interstitial-type H defect near the interface of a monoclinic HfO2(001) layer on non-crystalline SiO2, 2.3 Å into the monoclinic HfO2 from interface 2, bonded to 1 O at charge +1, bonded to 2 Hf at charge -1
functional: HSE06
remark: one site in one model; one charge is only metastable; its depth differs with its charge; this method missed its lab check; includes rebonding
vertical level above the valence band of monoclinic HfO2, charge 0 to +1: 0.81 eV
ionic relaxation energy in charge state +1 after a vertical transition from charge state 0: 5.62 eV
ΔQ = (Σ mi ΔR_i²)^½ between charge states +1 and 0: 3.9 amu^½ Å